DFT results

Within r2SCAN+D3(BJ), As2OS2 (space group P1, no. 1) is found to have a unit-cell edge length a of 4.377 Å, a unit cell dimension b of 5.484 Å, a c-axis lattice parameter of 8.744 Å, a crystal density of 3.694 g cm⁻³, an average nearest-neighbour interatomic distance of 2.083 Å and an average bond length from S to its 2 closest atoms of 2.299 Å.

Within GGA-PBEsol, Ti2Sc2SiGe (space group Imma, no. 74) is found to have an E_form of -0.8 eV/atom.

Within HSEsol, ZrHf2Sc9 (space group Immm, no. 71) is found to have an atomic volume of 24 A^3/atom.

Al4Ga3ScN8 (space group P3m1, no. 156) was studied in r²SCAN, where its orientationally averaged effective hole mass (harmonic average) equals 0.755 mₑ.

ZrBaN2O8 (space group P-3m1, no. 164) was studied in mBJ, where its theoretical band gap equals 4.1 eV.

GaAl2Ag3Se6 (space group C2, no. 5) was studied in vdW-DF3-opt1, where its E_form equals -0.5 eV/atom.

Fe5Nb (space group F-43m, no. 216) (at 6 gigapascals) was studied in PBEsol+SOC, where its magnetic moment per atom equals 1.6 μ_B/atom.

HgMgTe2 (space group I-42d, no. 122) (at 1 gigapascals) was studied in r2SCAN+SOC, where its atomic volume equals 34 A^3/atom.

Within PET-OMAD-S (machine-learned potential), Cd4Mg2SeSTe4 (space group C2, no. 5) is found to have an isotropic shear modulus μ (Hill approximation) of 12.33 GPa, a Hill-averaged Young's modulus of 34.08 GPa, a highest Γ-point phonon frequency of the simulation cell of 287.2 1/cm, an energy relative to the composition-weighted average of MgCd2SeTe2 and MgCd2STe2 in their C2 forms of -0.145 meV atom⁻¹, a Poisson's ratio (Voigt–Reuss–Hill average) of 0.382 and a longitudinal sound velocity v_l (polycrystalline) of 3.386 km/s.

Na2LiRhCl6 (space group R3) was studied in r2SCAN+rVV10+SOC (remark: doubtful), where its orientationally averaged effective hole mass (harmonic average) equals 5.452 mₑ.

Within rev-vdW-DF2, La2PdCuGe2 (space group P-6m2) (remark: doubtful: the pseudopotential, basis or grid may have caused an error) is found to have a lowest Γ-point phonon frequency excluding acoustic modes (imaginary reported as negative) of -78.93 1/cm.

Within LDA, Sn2PbGeSe8 (space group P2/m) is found to have an atomic volume of 23 A^3/atom.